DFT results

Within r²SCAN+D4, a sheet of Sb4Se3Te3 in C2/m (1 layer) is found to have a computed lowest direct bandgap of 1.055 eV.

Within HSE06@PBE, wurtzite aluminium phosphide (11-20) (d<sub>slab</sub> = 7.7 Å) is found to have a computed lowest direct bandgap of 2.625 eV. Measurements on bulk AlP (F-43m) find a smallest direct gap of 3.56 eV (300 K).

Li3AgCl3Br in I4mm was studied in PBE (remark: without LO-TO splitting), where its ω<sub>max</sub>(Γ) equals 288 1/cm.

Within PBE+D3(BJ), a sheet of TiSnS4 in C2/m (1 layer) is found to have a cleavage energy of 0.4 J/m².

Within WC, hexagonal CoNi<sub>3</sub> (0001) in P6<sub>3</sub>/mmc, #194 (d<sub>slab</sub> = 6.0 Å) (remark: doubtful: it includes the strain energy of another functional's geometry) is found to have a surface energy σ of 2.3 J/m².

CoFeTe2(100) in Imm2 (5.9 Å film) was studied in PBEsol, where its surface energy σ equals 0.8 J/m².

Within PBE, an isolated sheet of trigonal HfSeTe in P3m1, #156 (layer count 2) is found to have a density of states at the Fermi level of 0.226 states/eV per atom.

A thin film exposing the (11-20) face of aluminium nitride (AlN) (thickness ~11 Å, Ga replacing the outermost Al atoms) was studied in PBEsol, where its EA equals 3.5 eV.

Within r²SCAN+D3(BJ), neutral H<sub>i</sub> in monoclinic thorium titanate (ThTi<sub>2</sub>O<sub>6</sub>) in C2/c, #15 (simulation box of 36 atoms) is found to have a total spin magnetic moment of the cell of 1 μ_B and a largest single-site spin moment (m<sub>max</sub>) of 0.287 μ_B.

An isolated sheet of 4H-cadmium(II) iodide (layer count 3) was studied in MACE-MPA-0+D3(BJ) (machine-learned potential), where its cleavage energy equals 0.2 J/m².

Within PBE, tetragonal Ba<sub>3</sub>Sr<sub>3</sub>GaBiO<sub>2</sub> in P-4m2, #115 is found to have a mean density of states in a window of roughly ±0.4 eV centred on E<sub>F</sub> of 0.331 states/eV per atom.

orthorhombic TiAl<sub>2</sub> (010) in Cmmm, #65 (d<sub>slab</sub> = 17.9 Å) was studied in LDA, where its mean nearest-neighbour (NN) spacing equals 2.680 angstrom, its separation of the film's two opposite outermost atomic planes equals 16.13 angstrom and its shortest nearest-neighbor distance equals 2.634 angstrom.